Computed values

With r2SCAN+rVV10, we obtain for BeHgGe2As4 in I-4 an incompressibility of 71 GPa.
Calculations on ditin trioxide in Pca2_1, orthorhombic with r2SCAN+rVV10 yield an incompressibility of 49 GPa.